DFT results

We ran r2SCAN+rVV10 on the reaction NH3(g) → NH2* + H* (dissociative adsorption; NH2 goes to the In atom and H to the P atom) at two bonded surface atoms (bare In and bare P) on bare InP (110) surface (slab area 1.47 nm² per cell) and found that its change in the supercell dipole normal to the surface (positive outward), products adsorbed vs. before the step is 0.44 e Å.

We ran r2SCAN+rVV10 on the etch step (*N)2(*NH)SiCl + HF(g) + HF(g) → (*N)(*NH)SiClF + *NH + HF(g) (HF breaking the Si-N back bond (to *N), with a second HF as the proton's relay) on β-Si3N4(0001) slab covered with 6.0 Cl/nm² and 6.0 NH/nm² (supercell cross-section 1.50 nm²) (remark: the saddle covers only a later part of the step) and found that its change in outward dipole moment per cell from the initial surface to the transition state is -0.25 e Å.

We ran r2SCAN+rVV10 on the etch step (*O)SiF3 + HF(g) + NH3(g) → *OH + NH3(g) + SiF4(g) (HF breaking the last Si-O back bond, with NH3 as the proton's relay; once the site has reacted with 1 HF) on low-quartz SiO2 (0001) surface capped with F at 9.7 atoms per nm² (supercell cross-section 1.44 nm²) and found that its outward dipole difference per cell, μ_final − μ_initial, between the surfaces after and before the step, with any gaseous product desorbed is 0.13 e Å.

We ran r2SCAN+rVV10 on the etch step H(g) → H (on the site's neighbour Ge), with the surface's Ge-Ge parted (the first reaction of H• near the Ge-Ge back bond of (*Ge)(*Si)(*SiF)GeF) on (100) surface of Si0.5Ge0.5 in the 2×1 reconstruction with one F at each end of every dimer (near the site: one Ge that starts bonded to Si at 2.37, Ge at 2.43, Ge at 2.45 and Ge at 2.45 Å, 1.22 nm² cell) (remark: one random arrangement of the alloy) and found that its outward supercell dipole with surface-bound products minus that of the starting surface is -0.03 e Å.

We ran r2SCAN+rVV10 on the etch step (*Ge)2GeBr2 + H2O(g) → (*Ge)GeBr2(OH) + *GeH (H2O breaking the Ge-Ge back bond; once the site has reacted with 1 Br2) on dimerized Ge(100)-(2×1) with one terminal Ge-Br bond per dimer atom (supercell cross-section 1.28 nm²) (remark: includes the strain of a crowded layer; one ligand starts as a bridge to another atom; other bonds change too) and found that its outward supercell dipole with surface-bound products minus that of the starting surface is 0.01 e Å.

When the reaction Ti(NMe2)4 → Ti(NMe2)3* + NMe2* (dissociative adsorption) on bare monoclinic ZrO2(-111) (1.33 nm² cell) is calculated with r2SCAN+rVV10, the change in the supercell dipole normal to the surface (positive outward), products adsorbed vs. before the step is 0.75 e Å.

When the reaction GeH2(g) + Cl* → GeH2Cl* (insertion in a surface bond) at a surface Si atom on chlorine-terminated Si(111) surface (slab area 1.15 nm² per cell) is calculated with r2SCAN+rVV10, the change in the supercell dipole normal to the surface (positive outward), products adsorbed vs. before the step is -0.06 e Å.

We ran r2SCAN+rVV10 on the reaction O-H* + SiMeCl3 → O-SiMeCl2* + HCl (first ligand exchange) on hydroxylated α-Al2O3(0001), with 15.3 bridging OH per nm² (1.37 nm² cell) and found that its shift in the cell's dipole toward the vacuum after the step and purge of any gaseous product, referenced to the pre-step surface is -0.35 e Å.